DFT results

We ran rev-vdW-DF2 with spin-orbit coupling on a 5-layer stack of InSe in AbbA BccB AbbA CaaC AbbA stacking (site order: bottom to top, uppercase = anion) (remark: not checked against measurements) and found that its CBM energy at the Γ point referenced to the top-surface vacuum level is -5.058 eV, its layer-projected weight of the conduction band minimum (CBM) on layer 1 from the bottom is 18 %, its layer-projected weight of the conduction band minimum (CBM) on layer 2 from the bottom is 23 %, its layer-projected weight of the conduction band minimum (CBM) on layer 3 from the bottom is 22 %, its layer-projected weight of the conduction band minimum (CBM) on layer 4 from the bottom is 20 % and its layer-projected weight of the conduction band minimum (CBM) on layer 5 from the bottom is 17 %.